compound & space group & method & result \\
\hline
corundum-type Mg$_4$Ta$_2$O$_9$ & No. 165 & r2SCAN shifted to the HSE06 gap & static index of refraction (electronic only) 1.89; electronic contribution to the dielectric constant 3.59; real refractive index (589 nm) 1.92; double refraction at long wavelengths 0.057; 589 nm birefringence 0.061; V$_d$ 45 \\
Ti$_2$NbGe & No. 123 & r2SCAN meta-GGA & Bader partial charge averaged over Ti sites 0.95 e; Bader partial charge averaged over Nb sites -0.36 e; Bader partial charge averaged over Ge sites -1.53 e \\
AcBeH$_5$ & No. 167 & r2SCAN meta-GGA & average volume of actinium atoms by Bader partitioning 22.6 Å³; average volume of beryllium atoms by Bader partitioning 1.9 Å³; average volume of hydrogen atoms by Bader partitioning 8.9 Å³ \\
Ba$_2$AuHfSe$_5$ & No. 36 & HSE06 hybrid DFT & calculated electronic band gap E$_g$ with SOC included 0.00 eV \\
Ti$_3$Pd$_4$As$_4$ & No. 121 & r2SCAN meta-GGA & shear modulus μ 32.7 GPa; elastic modulus 90.3 GPa; Poisson's ratio ν 0.38; theoretical density 7.09 g cm⁻³; modulus of hydrostatic compression 127 GPa; A^U 1.7 \\
Rb$_3$AcBi$_2$O$_6$ & No. 164 & r2SCAN meta-GGA & Bader partial charge averaged over Rb sites 0.83 e; Bader partial charge averaged over Bi sites 1.56 e; Bader partial charge averaged over Ac sites 2.30 e; Bader partial charge averaged over O sites -1.32 e \\
Y$_2$CuSb & No. 38 & r2SCAN meta-GGA & absolute value of eQV_zz/h at the antimony nucleus 99.7 MHz; max. NQR freq. (Sb) 29.3 MHz \\
CrGeSe$_3$ & No. 148 & r2SCAN+rVV10 & VB effective density of states at 300 K 2.7e+20 cm^-3; VB1–VB2 splitting in the spin channel of the VBM 0.00 eV; energy separation between the spin-up and spin-down valence-band maxima 0.10 eV \\
CsNa2Y2(BO3)(PO4)2 & Cmcm & r2SCAN meta-GGA & m$_e$* 0.50 m_0 \\
C$_{22}$H$_{32}$N$_6$O$_6$ & No. 2 & r2SCAN+rVV10 & carbon 2p occupation number per atom 2.8; barycentre of the filled part of the C 2p band referenced to the valence band edge E$_v$ -4.55 eV; hydrogen 1s occupation number per atom 0.7; barycentre of the filled part of the H 1s band referenced to the valence band edge E$_v$ -5.09 eV; oxygen 2p occupation number per atom 4.7; barycentre of the filled part of the O 2p band referenced to the valence band edge E$_v$ -3.12 eV \\
GdNi$_2$P$_2$ & No. 139 & r2SCAN meta-GGA & mean imaginary part of the interband dielectric function from 800 to 2500 nm 27 \\
RbSiHSe3 & C2/m & r2SCAN+rVV10 & m$_e$* 0.53 m_0 \\
Y3PdAg2 & P4/mmm & r2SCAN meta-GGA & interband contribution to ε$_2$ at 0.5 eV 52; interband contribution to ε$_2$ at 0.75 eV 33; interband contribution to ε$_2$ at 1 eV 19; interband contribution to ε$_2$ at 1.25 eV 10; interband contribution to ε$_2$ at 1.5 eV 6.5; interband contribution to ε$_2$ at 2 eV 5.8 \\
KPbMnCl5 & C2/c & r2SCAN+U+rVV10 & enthalpy of formation -1.63 eV/atom \\
Ti$_2$Zn$_3$In$_3$ & No. 47 & r2SCAN meta-GGA & bulk modulus K 99 GPa \\
HfSe & No. 187 & r2SCAN meta-GGA & electric field gradient V$_{zz}$ at Hf 6.06 ×10²¹ V/m²; electric field gradient asymmetry η at the hafnium nucleus 0.00; absolute value of eQV_zz/h at the hafnium nucleus 494 MHz; max. NQR freq. (Hf) 106 MHz; electric field gradient V$_{zz}$ at Se 4.25 ×10²¹ V/m²; electric field gradient asymmetry η at the selenium nucleus 0.00 \\
HfTaFe & No. 107 & r2SCAN meta-GGA & L* 80; a* coordinate in CIELAB color space 2; color parameter b* 2; CIE 1976 a,b chroma 3 \\
Ti$_5$NbSb$_2$ & No. 115 & r2SCAN meta-GGA & average volume of titanium atoms by Bader partitioning 13.5 Å³; average volume of niobium atoms by Bader partitioning 20.7 Å³; average volume of antimony atoms by Bader partitioning 27.8 Å³ \\
Ru$_2$VGa & No. 123 & r2SCAN meta-GGA & R(450 nm) 63 %; R(550 nm) 60 %; R(633 nm) 58 %; R(650 nm) 57 % \\
LaMg$_3$P$_3$ & No. 194 & r2SCAN meta-GGA & average volume of lanthanum atoms by Bader partitioning 21.9 Å³; average volume of magnesium atoms by Bader partitioning 6.9 Å³; average volume of phosphorus atoms by Bader partitioning 40.8 Å³ \\
ScZr$_2$Zn & No. 8 & r2SCAN meta-GGA & average volume of scandium atoms by Bader partitioning 13.5 Å³; average volume of zirconium atoms by Bader partitioning 23.5 Å³; average volume of zinc atoms by Bader partitioning 23.5 Å³ \\
NaCu3TiSe4 & P-43m & HSE06 hybrid DFT & calculated E$_g$ 2.38 eV \\
KCu3S2 & C2/m & r2SCAN meta-GGA & potassium 3p occupation number per atom 6.0; barycentre of the filled part of the K 3p band referenced to the valence band edge E$_v$ -14.81 eV; copper 3d occupation number per atom 9.8; barycentre of the filled part of the Cu 3d band referenced to the valence band edge E$_v$ -2.64 eV; sulfur 3p occupation number per atom 5.1; barycentre of the filled part of the S 3p band referenced to the valence band edge E$_v$ -4.23 eV \\
TaNb$_2$W$_2$Mo$_4$ & No. 12 & r2SCAN meta-GGA & real relative permittivity (n² − k²) at 633 nm -3.8; imaginary dielectric function ε$_2$(633 nm) 26 \\
K$_2$LiPuCl$_5$ & No. 36 & r2SCAN+U & nearest-neighbour bond length d(Li–Cl) 2.28 Å; nearest-neighbour bond length d(Pu–Cl) 2.82 Å; nearest-neighbour bond length d(K–Cl) 3.11 Å \\
La$_3$IrPt$_2$Ga$_3$ & No. 189 & r2SCAN meta-GGA & DOS at E$_F$ with SOC 0.54 per eV per atom \\
Mg$_3$MnS$_4$ & No. 215 & r2SCAN meta-GGA & enthalpy of formation -1.50 eV/atom \\
Rb4La3ScSe8 & R-3m & r2SCAN+rVV10 & density of states effective mass for electrons 0.74 m_0; conduction-band effective DOS at 300 K 1.6e+19 cm^-3; energy distance from the lowest conduction band to the next 0.11 eV; valence-band hole effective mass 0.97 m_0; m$_{dh}$* 1.8 m_0; VB effective density of states at 300 K 6.2e+19 cm^-3 \\
LiMgF3 & R3c & r2SCAN meta-GGA & calculated minimum direct energy gap 8.75 eV \\
Ca$_4$NiPt & No. 15 & r2SCAN meta-GGA & size of the spin moment per nickel atom with spin-orbit interaction included 0.19 Bohr magnetons; total spin magnetization with SOC 0.12 μB per formula unit \\
olivine-type NaYGeO$_4$ & - & r2SCAN meta-GGA & yttrium 4d occupation number per atom 1.1; barycentre of the filled part of the Y 4d band referenced to the valence band edge E$_v$ -2.22 eV; germanium 4s occupation number per atom 0.5; barycentre of the filled part of the Ge 4s band referenced to the valence band edge E$_v$ -6.07 eV; germanium 4p occupation number per atom 1.0; barycentre of the filled part of the Ge 4p band referenced to the valence band edge E$_v$ -3.29 eV \\
Pb$_4$SiO$_4$Br$_4$ & No. 14 & r2SCAN meta-GGA & calculated minimum direct energy gap 3.57 eV; calculated electronic band gap E$_g$ with SOC included 2.90 eV \\